First-principles data

| formula | symmetry | theory | theoretical Eg^dir [eV] |
|---|---|---|---|
| C14H12B2O4 | P21/c | r2SCAN+rVV10 | 2.81 |